EAM (force field) run on TiTa2W3 (100) (P2/m, monoclinic), 11.2 Å thick film finished: specific surface energy = 2.81 J m⁻²
MS2 run on zinc-blende AlP (F-43m), (110) surface, 7.8 Å film (remark: doubtful: it includes the strain energy of another functional's geometry) finished: specific surface energy = 1.05 J m⁻²
PBE run on B1 TaC (001), 17.9 Å thick film finished: specific surface energy = 1.58 J m⁻²; vs measured: TaC (phase not stated): mean surface energy 1.29 J/m² (1373 K)
MEAM (force field) run on FeCoNi (I4mm), (110) surface, 5.2 Å film finished: specific surface energy = 2.12 J m⁻²
AM05 run on MgZnO2 (R3m), (11-20) surface, 8.0 Å film (remark: doubtful: it includes the strain energy of another functional's geometry) finished: specific surface energy = 1.35 J m⁻²
r2SCAN run on Ga3AlP2As2 (11-20) (R3m, rhombohedral), 3.9 Å thick film (remark: doubtful: it includes the strain energy of another functional's geometry) finished: specific surface energy = 0.65 J m⁻²
r2SCAN run on SrGaSiH (11-20) (P3m1, trigonal), 8.4 Å thick film finished: specific surface energy = 0.90 J m⁻²
PBE+rVV10L run on PtNiSi2 (010) (Pmc21, orthorhombic), 17.4 Å thick film (remark: doubtful: it includes the strain energy of another functional's geometry) finished: specific surface energy = 2.32 J m⁻²
PBE run on TiVO4 (100) (I-4m2, tetragonal), 5.7 Å thick film finished: specific surface energy = 0.49 J m⁻²
r2SCAN run on HfZrO4 (100) (Pmmn, orthorhombic), 7.1 Å thick film (remark: doubtful: it includes the strain energy of another functional's geometry) finished: specific surface energy = 1.26 J m⁻²
PET-OMat-S (machine-learned potential) run on Ti2MoAl (110) (Fm-3m, cubic), 11.1 Å thick film finished: specific surface energy = 2.00 J m⁻²
r2SCAN run on CrB-type NbB (Cmcm), (001) surface, 4.7 Å film finished: specific surface energy = 3.37 J m⁻²
PET-MAD-S 1.6 (machine-learned potential) run on AlGaMgO4 (11-20) (R3m, rhombohedral), 6.3 Å thick film finished: specific surface energy = 0.98 J m⁻²
PBEsol run on EuTe (Fm-3m), (001) surface, 15.9 Å film finished: specific surface energy = 0.41 J m⁻²
PET-MAD-S 1.6 (machine-learned potential) run on TaCu (R-3m), (11-20) surface, 5.5 Å film finished: specific surface energy = 1.97 J m⁻²
PBEsol run on double perovskite LiLa2TaO6 (010), 8.6 Å thick film finished: specific surface energy = 1.09 J m⁻²
r2SCAN run on NiH (110) (Fm-3m, cubic), 6.5 Å thick film finished: specific surface energy = 1.80 J m⁻²
MACE-MPA-0 (machine-learned potential) run on LaTe2 (Pma2), (100) surface, 6.8 Å film (remark: doubtful) finished: specific surface energy = 0.66 J m⁻²
PBEsol run on α-TiO (C2/m), (100) surface, 9.7 Å film finished: specific surface energy = 2.50 J m⁻²
MACE-MPA-0 (machine-learned potential) run on N-phase NaNbO3 (11-20), 5.5 Å thick film finished: specific surface energy = 0.65 J m⁻²
LDA run on InGaN2 (010) (Cm, monoclinic), 15.1 Å thick film (remark: doubtful: it includes the strain energy of another functional's geometry) finished: specific surface energy = 1.73 J m⁻²
PBE run on Fe (111) (Fm-3m, cubic), 9.8 Å thick film (remark: doubtful: it includes the strain energy of another functional's geometry) finished: specific surface energy = 2.71 J m⁻²; vs measured: Fe (bcc, Im-3m): mean surface energy 2.1 J/m²
PBEsol run on HfZr2N3 (C2/m), (100) surface, 13.7 Å film (remark: doubtful: it includes the strain energy of another functional's geometry) finished: specific surface energy = 1.73 J m⁻²
r2SCAN run on ZrTiSi2 (010) (P21/m, monoclinic), 7.4 Å thick film (remark: doubtful: it includes the strain energy of another functional's geometry) finished: specific surface energy = 1.90 J m⁻²
r2SCAN+SOC run on TiTaN2 (10-10) (P-3m1, trigonal), 7.6 Å thick film (remark: doubtful: it includes the strain energy of another functional's geometry) finished: specific surface energy = 2.05 J m⁻²
MACE-MPA-0 (machine-learned potential) run on tetragonal AgInSe2 (110), 6.4 Å thick film finished: specific surface energy = 0.29 J m⁻²
r2SCAN run on β-AuSe (010), 3.8 Å thick film (remark: doubtful: it includes the strain energy of another functional's geometry) finished: specific surface energy = 0.64 J m⁻²
MACE-MPA-0 (machine-learned potential) run on γ-LiAlO2 (001), 7.9 Å thick film finished: specific surface energy = 1.56 J m⁻²
PBEsol run on Zr2N (100) (P42/mnm, tetragonal), 10.7 Å thick film finished: specific surface energy = 2.62 J m⁻²
PBEsol run on Li5Mg (10-10) (P-62m, hexagonal), 4.6 Å thick film finished: specific surface energy = 0.52 J m⁻²
PW91 run on PtPdGe2 (010) (Pmn21, orthorhombic), 11.4 Å thick film (remark: doubtful: it includes the strain energy of another functional's geometry) finished: specific surface energy = 1.18 J m⁻²
MACE-MPA-0 (machine-learned potential) run on ZnSnN2 (11-20) (R3m, rhombohedral), 6.8 Å thick film finished: specific surface energy = 1.07 J m⁻²